Formula, Symmetry, Theory, Calculated E_g^dir [eV]
rhombohedral Mg3TeO6, "R3, #146", HSE06 hybrid DFT, 5.15